Computed values

Zr3O2 (R-3c)
functional: DFT (r2SCAN)
ΔHf: -2.29 eV per atom

NaSb2Si2O6N (R32)
functional: diffusion Monte Carlo on cohesion (with LDA's fixed nodes)
DMC atomization energy per atom: 5.05 eV per atom

ThFe2GaC (Cmcm), double counting: fixed, bands: r2scan, kelvin: 600
functional: r2SCAN+DMFT at 600 K with a fixed double counting
magnetic-ion character at the poorer band edge in DMFT, set to 0 if gapless or if a wide band determines the gap: 0.00 %

Li2Be4SiP2 (I4/mmm)
functional: AFQMC on cohesion (against r2SCAN)
ΔE_coh (AFQMC − DFT): -0.06 eV per atom

Ti2NbMo (Imm2)
functional: isotropic Eliashberg theory in r2SCAN
Tc (iso. Eliashberg, r2SCAN): 12.5 K
expt.: Ti0.50Nb0.25Mo0.25 (alloy, Im-3m): superconducting temperature = 4.3 K (annealed 1100 C, quenched, cold drawn 99.9%; nominal composition)

Ni6Si2B (P-62m)
functional: DFT (r2SCAN)
bulk elastic modulus: 235 GPa

Ti3NbP5 (P3m1)
functional: r2SCAN+rVV10
average volume per atom: 15.6 Å3/atom

BaMg2Sc2N4 (C2/m)
functional: DFT (r2SCAN)
theoretical density: 4.20 g/cm³
cohesive energy per atom: 5.01 eV per atom

Li4Y3BiF16 (P-4)
functional: hybrid DFT (HSE06)
calculated Eg: 7.48 eV

TiTaMn2 (Fm-3m)
functional: DFT (PBEsol)
average volume per atom: 13.3 Å3/atom

MnFe6In5O18 (Pnnm)
functional: r2SCAN+U+rVV10, by a search for non-collinear orders
net magnetic moment (non-collinear calculation): 2.81 μB per formula unit

rock-salt BaO (Fm-3m)
functional: diffusion Monte Carlo on cohesion (with LDA's fixed nodes, against r2SCAN)
ΔE_coh (DMC − DFT): -0.08 eV per atom